r²SCAN gives Au4Pt4Pd (space group I4/mmm, no. 139) an optical dielectric constant (real part, 633 nm) of -13 and a dielectric loss factor ε″ at 633 nm wavelength of 18.
r²SCAN shifted to the HSE06 gap gives RbLaNb2O7 (space group P4/mmm) a real part of the refractive index at 589 nm with the electric field perpendicular to c of 2.05 and a nc(589 nm) of 2.09.
r²SCAN+rVV10 predicts that C4H2KN3O (space group P2_1/c, no. 14) has a per-atom electron population of the occupied N(2p) states of 3.8, an occupied N 2p band centre relative to the VBM of -4.06 eV, a per-atom electron population of the occupied H(1s) states of 0.5 and an occupied H 1s band centre relative to the VBM of -8.05 eV.
HSE06 gives C16H38N4O4 (space group P-1) a calculated energy band gap of 7.14 eV.
r²SCAN predicts that In2Zn2Ca3 (space group Cmmm, no. 65) has a ħω_p (intraband, unscreened) of 5.52 eV, a smallest principal value of unscreened ħω_p of 4.08 eV, an energy of the lowest plasmon mode of 11.42 eV, a Q_LSP (−ε′/ε″) at 633 nm of 1.1, a solar absorptance αs (opaque) of 30 % and a luminous transmittance of a 10 nm thick film of 40 %.
r²SCAN predicts that ZnPt2Y6 (space group Immm, no. 71) has a cell volume per atom of 26.0 Å³ per atom.
r²SCAN gives PbBi2Nb2O9 (space group Cmc21) a per-atom electron population of the occupied Pb(6s) states of 1.9, an occupied Pb 6s band centre relative to the VBM of -5.01 eV, a per-atom electron population of the occupied Pb(6p) states of 0.8, an occupied Pb 6p band centre relative to the VBM of -3.34 eV, a per-atom electron population of the occupied Bi(6s) states of 1.7 and an occupied Bi 6s band centre relative to the VBM of -8.18 eV.
HSE06 gives UNi2Rb2Te4 (space group P-1, no. 2) a calculated minimum direct band gap of 1.45 eV.
r²SCAN predicts that AlAuHf (space group F-43m, no. 216) has an energy above the convex hull of 26 meV/atom, a cohesive energy per atom of 5.06 eV per atom, a crystallographic density Dx of 10.95 g/cc and a ΔEf with SOC of -0.655 eV per atom.
r²SCAN predicts that W6Mo (space group R-3) has a partial DOS of W 5d states at EF per eV and W atom of 0.33 and a partial DOS of Mo 4d states at EF per eV and Mo atom of 0.42.
r²SCAN predicts that CoNaFr2H6 (space group P-3m1, no. 164) has an in-plane (ab) electron effective mass of 0.68 m₀ and an electron effective mass along c of 0.62 m₀.
r²SCAN gives ScLi3Br4Cl2 (space group C2, no. 5) an effective hole mass mh parallel to [101] of 0.95 m₀, a b-axis hole effective mass of 3.6 m₀ and an effective hole mass mh parallel to [10−1] of 6.4 m₀.
r²SCAN + SOC predicts that ZnK6S4 (space group P6_3mc, no. 186) has a VB spin splitting of 6 meV, a valence-band linear Rashba/Dresselhaus spin-splitting coefficient of 0.06 eV Å and a conduction band spin-splitting energy of 0.00 meV.
r²SCAN predicts that dittmarite-type KMgPO4·H2O has a valence-band separation Ev1 − Ev2 of 0.00 eV.
r²SCAN predicts that PtPdHf2 (space group Pmn2_1, no. 31) has an optical dielectric constant (real part, 633 nm) of 2.3 and a dielectric loss factor ε″ at 633 nm wavelength of 19.
HSE06 predicts that ScBeLa3S7 (space group P6_3, no. 173) has a calculated minimum direct band gap of 1.98 eV and a calculated E_gap with SO coupling of 1.92 eV.